DFT results

## IrPt2Al3 [Cmmm, orthorhombic]
DFT-LDA results
density of states within about 0.2 eV of the Fermi level: 0.341 states/eV per atom